compound, symmetry, theory, result
Co2Ni2GaHg3, Fmmm, r2SCAN+rVV10, magnetization M 0.36 μ_B/atom
BaSrAu, No. 10, HSE06, volume 47.4 Å3/atom
BVO4, No. 82, r²SCAN, softest optical mode frequency at q = 0 (negative if unstable) 116.3 cm⁻¹
HfSi2O6, No. 8, r2SCAN+rVV10, effective mass of electrons 1.00 m_0